Simulation summary

| formula | symmetry | theory | absorptive part of the interband relative permittivity at 3 eV | absorptive part of the interband relative permittivity at 5 eV |
|---|---|---|---|---|
| Zn2Ga2Al3 | P-1 | r²SCAN | 9.8 | 2.2 |